Simulation summary

Be1 Se1 Te4 Zn4 (R3m, rhombohedral)
functional: PET-OMAD-S+D3(BJ) (machine-learned potential)
elastic constant C44: 22.56 GPa
Poisson's ratio (Hill average): 0.307
longitudinal speed of sound in a polycrystal: 4.007 km/s
transverse speed of sound in a polycrystal: 2.116 km/s
elastic Debye temperature: 241.5 K

Ga2 S1 Se2 (I41md, tetragonal)
functional: PET-OMat-S (machine-learned potential)
elastic constant C44: 16.06 GPa
Poisson's ratio (Hill average): 0.236
longitudinal speed of sound in a polycrystal: 3.595 km/s
transverse speed of sound in a polycrystal: 2.114 km/s
elastic Debye temperature: 227.5 K

F6 Li2 Mo1 Na1 (R-3, rhombohedral)
functional: DFT-PBEsol
elastic constant C44: 22.57 GPa
largest spin moment on one atom: 1.917 μB
Poisson's ratio (Hill average): 0.314
longitudinal speed of sound in a polycrystal: 5.025 km/s
transverse speed of sound in a polycrystal: 2.616 km/s
elastic Debye temperature: 380.2 K

In4Ga2P3As3 (P3m1)
functional: PET-OMAD-S (machine-learned potential)
elastic constant C44: 25.61 GPa
Poisson's ratio (Hill average): 0.293
Vickers hardness (empirical estimate): 4.460 GPa
longitudinal speed of sound in a polycrystal: 4.458 km/s
transverse speed of sound in a polycrystal: 2.413 km/s
elastic Debye temperature: 274.2 K

Ti2GaSb3 (P-4m2)
functional: PET-OMAD-S (machine-learned potential)
elastic constant C44: 68.20 GPa
Poisson's ratio (Hill average): 0.225
longitudinal speed of sound in a polycrystal: 4.967 km/s
transverse speed of sound in a polycrystal: 2.958 km/s
elastic Debye temperature: 360.7 K

Al1 Ba1 Ga2 Hg1 (I-4m2, tetragonal)
functional: PET-MAD-S 1.6 (machine-learned potential)
elastic constant C44: 41.88 GPa
Poisson's ratio (Hill average): 0.234
longitudinal speed of sound in a polycrystal: 3.588 km/s
transverse speed of sound in a polycrystal: 2.115 km/s
elastic Debye temperature: 242.7 K

Ga2 Rh2 Sn1 (P-3m1, trigonal)
functional: PET-OMat-S (machine-learned potential)
elastic constant C44: 12.77 GPa
Poisson's ratio (Hill average): 0.395
longitudinal speed of sound in a polycrystal: 4.202 km/s
transverse speed of sound in a polycrystal: 1.753 km/s
elastic Debye temperature: 227.0 K

As1 B1 O3 Sr3 (P63/mmc, hexagonal)
functional: PET-OMAD-S+D3(BJ) (machine-learned potential)
elastic constant C44: 33.51 GPa
Poisson's ratio (Hill average): 0.219
longitudinal speed of sound in a polycrystal: 5.124 km/s
transverse speed of sound in a polycrystal: 3.072 km/s
elastic Debye temperature: 382.8 K

Al1 Cs1 Si1 (P63/mmc, hexagonal)
functional: PET-OMat-S+D3(BJ) (machine-learned potential)
elastic constant C44: 9.70 GPa
Poisson's ratio (Hill average): 0.248
longitudinal speed of sound in a polycrystal: 4.193 km/s
transverse speed of sound in a polycrystal: 2.428 km/s
elastic Debye temperature: 253.1 K

LiInSn2O6 (R3)
functional: SevenNet-0+D3(BJ) (machine-learned potential)
elastic constant C44: 67.65 GPa
Poisson's ratio (Hill average): 0.297
longitudinal speed of sound in a polycrystal: 5.963 km/s
transverse speed of sound in a polycrystal: 3.205 km/s
elastic Debye temperature: 466.8 K

Li2CuPS4 (I-4)
functional: PET-OMAD-S (machine-learned potential)
elastic constant C44: 29.62 GPa
Poisson's ratio (Hill average): 0.330
longitudinal speed of sound in a polycrystal: 5.127 km/s
transverse speed of sound in a polycrystal: 2.585 km/s
elastic Debye temperature: 327.9 K

Al1 Cu1 Pd1 Zn1 (P4mm, tetragonal)
functional: PET-OMat-S (machine-learned potential)
elastic constant C44: 78.26 GPa
Poisson's ratio (Hill average): 0.359